1. LaOH (R-3m, No. 166), neutral lanthanum vacancy defect, periodic cell with 24 atoms: PBEsol+D3 net μ_spin per cell 1 μ_B, maximum local spin moment 0.079 μ_B